First-principles data

Q: What does DFT-LDA give for a neutral Sb-on-Te antisite in Sb₂Se₂Te (space group R3m) (+2% biaxial (0001) strain, 35-atom supercell, elemental reference states) (remark: doubtful: it includes the strain energy of another functional's geometry)?
A: The energy of formation is 0.6 eV.

Q: What does SevenNet-l3i5 (machine-learned potential) give for a neutral Ba vacancy defect in Ba₂TiPbO₆ (space group P4mm) (30-atom supercell, elemental reference states)?
A: The energy of formation is 7.9 eV.

Task: estimate the MACE-MPA-0 (machine-learned potential) result for a neutral Co-on-Cu antisite (site 1 of 2) in CoAgCu2 (space group Pmm2) (32-atom cell, from the pure elements).
Answer: energy of formation 0.2 eV

Task: estimate the r2SCAN meta-GGA result for a neutral Li interstitial in CuGaAl4O8 (space group F-43m) (28-atom cell, from the pure elements) (remark: doubtful: it includes the strain energy of another functional's geometry).
Answer: energy of formation 1.7 eV

Q: What does MACE-MPA-0 (machine-learned potential) give for a neutral O interstitial in WZ AlAs (36-atom host supercell, Al-rich regime)?
A: The energy of formation is -1.7 eV.

Q: What does MACE-MPA-0 (machine-learned potential) give for a neutral Ni-on-Cu antisite in Ni₄AgCuSn₂ (space group R3̄m) (32-atom supercell, elemental reference states)?
A: The energy of formation is 0.1 eV.

Q: What does PET-OMat-S (machine-learned potential) give for a neutral Ge-on-Si antisite (next to 1 Ge and 3 Si) in ordered Sn₀.₃Ge₀.₄Si₀.₃ (space group Cm) (30-atom supercell, elemental reference states)?
A: The energy of formation is -0.2 eV.

Task: estimate the SevenNet-0 (machine-learned potential) result for a neutral C interstitial in HfSiC2 (space group R3m) (under +2.25% of biaxial strain in the (0001) plane (on the ordered crystal's own axes), 28-atom cell, from the pure elements).
Answer: energy of formation 1.0 eV

Task: estimate the PBE+D3(BJ) result for the neutral vacancy in P (space group Cmce) (24-atom supercell, elemental reference states).
Answer: energy of formation 1.7 eV

Task: estimate the MACE-MPA-0 (machine-learned potential) result for a neutral Ti-on-Ba antisite (site 1 of 2) in BaTiO₃ (space group C222₁) (30-atom supercell, elemental reference states).
Answer: energy of formation 2.4 eV

Q: What does DFT (PBEsol) give for a neutral Cd vacancy defect in wurtzite CdTe (space group P6₃mc) (36-atom host supercell, Te-rich regime) (remark: doubtful)?
A: The energy of formation is 1.7 eV.

Q: What does PET-OMat-S (machine-learned potential) give for a neutral Lu vacancy defect (site 2 of 2) in ordered LuTa₀.₅Nb₀.₅O₄ (space group P2) (24-atom supercell, elemental reference states)?
A: The energy of formation is 14.3 eV.

Task: estimate the MACE-MPA-0 (machine-learned potential) result for a neutral Hf vacancy defect (next to 3 C and 3 N) in ordered Hf₁.₅Ti₁.₅CN₂ (space group Cm) (36-atom supercell, elemental reference states).
Answer: energy of formation 4.7 eV

Task: estimate the MACE-MPA-0 (machine-learned potential) result for a neutral W vacancy defect in WAl₅ (space group P6₃22) (48-atom host supercell, W-rich regime).
Answer: energy of formation 2.4 eV

Q: What does SCAN give for a neutral In-on-Al antisite in LuInScAlO₆ (space group R3) (40-atom supercell, elemental reference states) (remark: doubtful: it includes the strain energy of another functional's geometry)?
A: The energy of formation is 4.1 eV.

Q: What does MACE-MPA-0 (machine-learned potential) give for a neutral S-on-Sb antisite in CoSbS (space group P213) (24-atom cell, from the pure elements)?
A: The energy of formation is 0.8 eV.

Q: What does PET-OMat-S+D3(BJ) (machine-learned potential) give for a neutral Se-on-Ge antisite (site 1 of 2) in a sheet of GeAsSe (24-atom cell, from the pure elements)?
A: The energy of formation is 1.8 eV.

Q: What does PET-MAD-S 1.6 (machine-learned potential) give for a neutral C interstitial in B2 RuSi (32-atom host supercell, Si-rich regime)?
A: The energy of formation is 3.2 eV.

Q: What does DFT (PBEsol) give for a neutral Fe vacancy in Fe2B (space group I4/mcm) (24-atom cell, B-rich)?
A: The energy of formation is 1.7 eV.

Task: estimate the DFT (PBEsol) result for a neutral Si vacancy (site 2 of 2) in Pd2Si (space group P31m) (27-atom cell, Si-rich) (remark: doubtful).
Answer: energy of formation 3.0 eV

Q: What does r2SCAN meta-GGA give for a neutral Sn-on-Si antisite in ordered Sn₀.₅Ge₁.₅SiN₄ (space group Imm2) (28-atom supercell, elemental reference states) (remark: doubtful)?
A: The energy of formation is 3.8 eV.

Q: What does PET-OMat-S (machine-learned potential) give for a neutral Se vacancy defect (next to 4 Cd) in MgCd₅S₃Se₃ (space group Pm) (24-atom supercell, elemental reference states)?
A: The energy of formation is 2.6 eV.

Task: estimate the DFT (PBEsol) result for a neutral Si vacancy (next to 3 Ge and 1 Si) in SnGe2Si2 (space group Cm) (30-atom cell, from the pure elements).
Answer: energy of formation 1.9 eV

Task: estimate the SevenNet-0+D3(BJ) (machine-learned potential) result for a neutral O vacancy (site 1 of 4) in Mg4HfTiO8 (space group P2221) (28-atom cell, from the pure elements).
Answer: energy of formation 7.4 eV